DFT results

SevenNet-0 (machine-learned potential) run on V2TaNbAs4Br4, two-dimensional structure finished: ΔEf = -0.52 eV per atom
GGA-PBE run on hexagonal BaTiSi3O9 (space group No. 188), neutral native Ba interstitial (Ba_i), 28-atom supercell finished: computed largest gap near EF = 4.069 eV, computed E_gap (HOMO-LUMO) = 0.000 eV
GGA-PBE run on pyrite-type TiO2 (space group No. 205) finished: hole effective mass (harmonic mean over directions) = 0.774 m_0; vs experimental value: TiO2 (anatase, I41/amd): hole mass 0.8 m_e
GGA-PBEsol run on (100) orthorhombic NaSn2 surface (space group No. 69), 9.3 Å slab finished: average nearest-neighbor distance = 3.088 Å, slab thickness between the outermost nuclei = 7.290 Å, minimum interatomic distance = 2.953 Å
vdW-DF2 run on Ni, (0001)-oriented slab, thickness ≈ 10 Å, Co substituted for the outermost Ni finished: computed bandgap = 0.00 eV
HSE run on orthorhombic AgTaS3 (space group No. 62), Ca substituting for Ag (CaAg), 25% Ca doping (remark: doubtful: the step to a band edge, which was taken from another method's bands, may not hold here) finished: computed E_gap (HOMO-LUMO) = 0.000 eV
r2SCAN+D3(BJ) run on rhombohedral HfTa4C5 (space group No. 166), Zr substituting for Hf (ZrHf), 1-in-4 replacement (remark: doubtful: it includes the strain energy of another functional's geometry) finished: substitution energy E_sub = 0.15 eV
GGA-PBE run on orthorhombic TaNbO5 (space group No. 71), neutral Ta monovacancy (VTa), 42-atom supercell (remark: doubtful) finished: average outward movement of the atoms coordinating the defect site = 0.192 Å, max. displacement of host atoms = 0.699 Å